Calculated properties

Calculations on tetragonal (P42/nmc) Hf0.5Zr0.5O2 with Al on 12.5% of the cation sites, Ce on 6.25% of the cation sites and compensating vacancies on 3.12% of the O sites (stress-free, one quasi-random Hf13Zr13Al4Ce2O62 cell) with r2SCAN+rVV10 (remark: not checked against measurements; the tetragonal cell is distorted, and is tetragonal only on average) yield a mean high-frequency relative permittivity of 4.78.
Calculations on polar orthorhombic (Pca21) HfO2 with Zr on 75% of the cation sites, with the dopants filling adjacent cation planes in turn, normal to the polar phase's c axis (stress-free, Zr24Hf8O64 cell) with r2SCAN+rVV10 (remark: not checked against measurements) yield a mean high-frequency relative permittivity of 4.98.
Calculations on monoclinic P21/c ZrO$_{2}$ doped with 12.5% Sn on the cation sites (zero stress, one Zr$_{28}$Sn$_{4}$O$_{64}$ special quasirandom structure (SQS)) with PBEsol (remark: not checked against measurements) yield a mean high-frequency relative permittivity of 5.27.
With LDA, we obtain for sub-stoichiometric tetragonal Hf$_{0.5}$Zr$_{0.5}$O$_{2}$ (P42/nmc) with 4.69% uncompensated vacancies on O sites (zero stress, one Hf$_{16}$Zr$_{16}$O$_{61}$ special quasirandom structure (SQS)) (remark: not checked against measurements) a mean high-frequency relative permittivity of 6.35.